DFT results

Task: estimate the DFT-PBEsol result for CsHfI6Rb (F-43m).
Answer: calculated E_gap 1.98 eV

Q: What does DFT (LDA) give for Sr2HfSnO6 (P4/mmm)?
A: The calculated E_gap is 2.43 eV.

Q: What does DFT-r2SCAN give for Cd2MgO4Sn (C2/m) (pressure: 12 GPa)?
A: The calculated E_gap is 0.25 eV.

Task: estimate the DFT (LDA) result for S4SnTi (Imma).
Answer: calculated E_gap 0.00 eV